{"compound": "fluorite-type NiSi2", "method": "DFT-r2SCAN", "ρ(300 K) [μΩ-cm]": 11.5, "experiment": "resistivity = 50 μΩ cm (approximate value, silicide formed at 750 C)"}
{"compound": "Mo3Nb2Ta", "space_group": "P4/mmm", "system": "lattice fixed to that of TaW2Mo3", "method": "DFT-r2SCAN", "ρ(300 K) [μΩ-cm]": 4.3}
{"compound": "Ti6Ga2P", "space_group": "P-62m", "method": "DFT-PBEsol", "ρ(300 K) [μΩ-cm]": 41.6}
{"compound": "InTi2N", "space_group": "R3m", "method": "DFT-r2SCAN", "ρ(300 K) [μΩ-cm]": 34.1}